DFT results

Formula	Symmetry	System	Method	Remark	Result	lab value
CaZrPI	R3m, no. 160	lattice parameters set to SrZrPI values	DFT (PBEsol)	-	⟨v<sub>F</sub>⟩ 1.744 10⁵ m/s	-
P	I4/mmm	-	rev-vdW-DF2	doubtful	⟨v<sub>F</sub>⟩ 12.33 10⁵ m/s	-
MgSc<sub>2</sub>Fe intermetallic	P4/mmm, no. 123	-	DFT (PBEsol)	doubtful	⟨v<sub>F</sub>⟩ 3.242 10⁵ m/s	-
YbPd2Pt	P4/mmm	+1.6% biaxial strain in the (001) plane, other dimensions held	hybrid DFT (HSE06)	-	⟨v<sub>F</sub>⟩ 2.253 10⁵ m/s; E<sub>strained</sub> − E<sub>unstrained</sub> 6.913 meV atom⁻¹; ⟨σ<sub>∥</sub>⟩ (tension positive) 3.867 GPa	-
tantalum germanide TaGe	P6<sub>3</sub>/mmc, no. 194	-	DFT (LDA)	doubtful	⟨v<sub>F</sub>⟩ 3.804 10⁵ m/s	-
calcium indium antimonide CaIn<sub>2</sub>Sb	P4/mmm, no. 123	-	DFT (LDA)	doubtful	⟨v<sub>F</sub>⟩ 7.419 10⁵ m/s	-
anti-CdI2-type tantalum hemicarbide	-	-	AM05	doubtful	⟨v<sub>F</sub>⟩ 4.088 10⁵ m/s	-
Hf<sub>2</sub>Sn intermetallic	I4/mmm, no. 139	-	DFT (PBEsol)	-	⟨v<sub>F</sub>⟩ 3.368 10⁵ m/s; polycrystalline shear modulus in the Voigt-Reuss-Hill approximation 48.60 GPa; VRH-averaged elastic modulus E 128.6 GPa; elastic constant C<sub>11</sub> 152.3 GPa; elastic constant C<sub>12</sub> 131.6 GPa; elastic constant C<sub>13</sub> 83.02 GPa	-
CsCl-type ScAs	Pm-3m	-	DFT (PBEsol)	doubtful	⟨v<sub>F</sub>⟩ 2.921 10⁵ m/s	-
strontium cobalt germanide Sr<sub>2</sub>CoGe	R3m, no. 160	lattice parameters set to Sr<sub>2</sub>IrGe values	DFT (PBEsol)	doubtful	⟨v<sub>F</sub>⟩ 2.775 10⁵ m/s	-
CsCl-type IrAl	-	-	WC	doubtful	⟨v<sub>F</sub>⟩ 3.979 10⁵ m/s	-
HfPd<sub>2</sub>In intermetallic	P4/mmm, no. 123	-	OFR2	doubtful	⟨v<sub>F</sub>⟩ 5.265 10⁵ m/s	-
PtCu3	Pm-3m	+2% biaxial strain in the (110) plane	DFT (LDA)	doubtful	⟨v<sub>F</sub>⟩ 5.298 10⁵ m/s	-
MoAu<sub>3</sub> intermetallic	R-3m, no. 166	-	DFT (LDA)	-	⟨v<sub>F</sub>⟩ 5.145 10⁵ m/s	-
V<sub>2</sub>Cu intermetallic	Fmmm, no. 69	+2.4% equibiaxial strain in (001), other strain components zero	SG4	-	⟨v<sub>F</sub>⟩ 3.143 10⁵ m/s; E<sub>strained</sub> − E<sub>unstrained</sub> 15.98 meV atom⁻¹; ⟨σ<sub>∥</sub>⟩ (tension positive) 8.440 GPa	-
L12-ordered Fe<sub>3</sub>Pt	-	uniaxial strain ε = +4.5% along [110]	v2-sregTM	-	⟨v<sub>F</sub>⟩ 3.727 10⁵ m/s; electron spin polarization in an energy window around E<sub>F</sub> -65.55 %; largest local spin magnetic moment μ<sub>spin</sub> 2.893 μ_B	unstrained Fe3Pt (Cu3Au type, Pm-3m): ordered moment 2.7 μB (for Fe, 4.2 K, atomically ordered)
Au2CdZn	P4/mmm	started as Cmmm	DFT (r2SCAN)	doubtful	⟨v<sub>F</sub>⟩ 14.69 10⁵ m/s; relative energy E<sub>rel</sub> (reference: P4/mmm structure) 51.22 meV atom⁻¹	-
VPd3	Pm-3m	-0.5% biaxial strain in the (001) plane	r²SCAN-L	doubtful	⟨v<sub>F</sub>⟩ 2.498 10⁵ m/s	-
FePt2Ni	P4/mmm	+1% uniaxial strain along [100]	DFT (PBEsol)	doubtful	⟨v<sub>F</sub>⟩ 3.109 10⁵ m/s	-
CuSbTe<sub>2</sub> (copper antimony ditelluride)	Cmmm, no. 65	-	hybrid DFT (HSE06)	doubtful	⟨v<sub>F</sub>⟩ 8.909 10⁵ m/s	-
lutetium zirconium silicide LuZrSi<sub>2</sub>	Amm2, no. 38	lattice parameters set to YLuSi<sub>2</sub> values	hybrid DFT (HSE06)	-	⟨v<sub>F</sub>⟩ 4.557 10⁵ m/s	-
SrZnSn	P-6m2	on the lattice of SrAgSn	DFT (LDA)	doubtful	⟨v<sub>F</sub>⟩ 6.279 10⁵ m/s	-
ScPt<sub>2</sub>Ga intermetallic	P4/mmm, no. 123	-	DFT (r2SCAN)	doubtful	⟨v<sub>F</sub>⟩ 7.256 10⁵ m/s	-
AuInSTe	R3m	-	DFT (PBEsol)	doubtful	⟨v<sub>F</sub>⟩ 3.540 10⁵ m/s	-
hafnium zirconium nitride HfZrN<sub>2</sub>	P-6m2, no. 187	initial structure: P-6m2	DFT (LDA)	doubtful	⟨v<sub>F</sub>⟩ 4.701 10⁵ m/s	-
HfNbRuNi intermetallic	P4mm, no. 99	-	hybrid DFT (HSE06)	-	⟨v<sub>F</sub>⟩ 4.833 10⁵ m/s	-
CdBiSeS	R3m, no. 160	-	mBEEF	doubtful	⟨v<sub>F</sub>⟩ 6.136 10⁵ m/s	-
HfWCSi	R3m, no. 160	under 20 GPa pressure	DFT (PBEsol)	-	⟨v<sub>F</sub>⟩ 4.014 10⁵ m/s	-
Mo<sub>2</sub>NiCo intermetallic	P4/mmm, no. 123	lattice parameters set to Mo<sub>2</sub>RhCo values	r²SCAN+rVV10	doubtful	⟨v<sub>F</sub>⟩ 3.942 10⁵ m/s	-
Au3Cu	Pm-3m	-	DFT (r2SCAN)	-	⟨v<sub>F</sub>⟩ 8.979 10⁵ m/s; polycrystalline shear modulus in the Voigt-Reuss-Hill approximation 28.83 GPa; VRH-averaged elastic modulus E 81.45 GPa; elastic constant C<sub>11</sub> 179.9 GPa; elastic constant C<sub>12</sub> 142.8 GPa; elastic constant C<sub>44</sub> 38.74 GPa	-
B2 PdCu	-	-	WC	-	⟨v<sub>F</sub>⟩ 2.940 10⁵ m/s	-
BaSn<sub>2</sub> intermetallic	P6/mmm, no. 191	-	hybrid DFT (HSE06)	doubtful	⟨v<sub>F</sub>⟩ 5.695 10⁵ m/s	-